DFT results

mBEEF run on tetragonal Al4InN4Sb (I-4, #82) finished: directionally averaged hole effective mass (harmonic mean) = 1.622 mₑ